Computed values

orthorhombic ordered Ba$_{0.5}$Sr$_{0.5}$TiO$_3$ in No. 38
functional: optB88-vdW
calculated widest gap near the Fermi level: 1.825 eV
calculated gap between filled and empty levels: 1.825 eV
observed: Ba0.5Sr0.5TiO3 (alloy, Pm-3m): optical gap = 3.05 eV (film, spin-coated at 5500 rpm on Si(100), annealed 850 C, reflectance Tauc plot)

cubic SrSi$_2$, substitutional As impurity at the Si site (AsSi), substitution level 1/16
functional: r²SCAN+SOC
remark: doubtful: it includes the strain energy of another functional's geometry
substitution energy: -0.21 eV

trigonal NbWSe$_3$Te in No. 156, substitutional Bi impurity at the Nb site (BiNb), substitution level 1/4
functional: PBE+D3(BJ)
substitution energy: 3.45 eV

monoclinic PdCdO$_3$ in No. 9, (010) surface plane, 21.3-Å-thick slab
functional: HSE06 hybrid DFT
ionization potential: 7.03 eV